Computed values

formula; symmetry; method; remark; energy of mixing from Ge2Si5C and Ge2Sn5C in the Amm2 structure [meV/atom]
orthorhombic Ge₂Sn₃Si₂C; Amm2; HSE06; doubtful: the cell and its end members may not have kept one structure; 154.3